DFT results

| formula | space group | theory | highest optical phonon frequency for q → 0 including the nonanalytic term [cm⁻¹] |
|---|---|---|---|
| gadolinium tantalum oxide GdTaO4 | P2/c | r2SCAN, with HSE06's ε∞ | 826 |
| BaV(PO4)2 | C2/m | r2SCAN+U, with HSE06's ε∞ | 1176 |
| La2CoHfO6 | P21/c | r2SCAN+U, with HSE06's ε∞ | 692 |